DFT results

Within DFT-r2SCAN, brittle cleavage along a (111) sheet of Os solutes occupying Cu lattice sites in cubic Cu in No. 225 (4.52 Os per nm² or 1 per 4 primitive cells of the plane, neutral cell, cut between atomic planes 2.06 Å apart) is found to have a decohesion energy for complete rigid separation of 3.515 J m-2. Within DFT-r2SCAN, (100) cleavage through a layer of interstitial H in cubic Mo in No. 229 (10.07 H per nm² or 1 per primitive cell of the plane, neutral cell, cut between atomic planes 1.58 Å apart) (remark: r2SCAN probably overstates the clean faces' magnetism) is found to have a decohesion energy for complete rigid separation of 6.234 J m-2. Brittle cleavage along a (0001) sheet of S solutes occupying Co lattice sites in hexagonal Co in No. 194 (4.78 S per nm² or 1 per 4 primitive cells of the plane, neutral cell, cut between atomic planes 1.98 Å apart) was studied in DFT-PBEsol, where its decohesion energy without relaxation at a separation of 2.2 Å beyond the equilibrium interplanar spacing equals 3.667 J m-2 and its decohesion energy for complete rigid separation equals 3.943 J m-2. Brittle cleavage along a (111) sheet of Pb solutes occupying Al lattice sites in cubic Al in No. 225 (3.63 Pb per nm² or 1 per 4 primitive cells of the plane, neutral cell, cut between atomic planes 2.30 Å apart) was studied in DFT-r2SCAN, where its decohesion energy for complete rigid separation equals 1.279 J m-2.